Calculated properties

gaseous Sc(SH), name: (sulfanyl)scandium; r2SCAN-D4//ωB97X-D3(BJ) (remark: not checked against measurements); vertical photodetachment energy of the anion 0.99 eV
gaseous BH2(OH2), name: aquadihydridoboron; ωB97M-V//ωB97X-D3(BJ) (remark: not checked against measurements); VDE (anion optimizes to a loose complex of fragments) 2.64 eV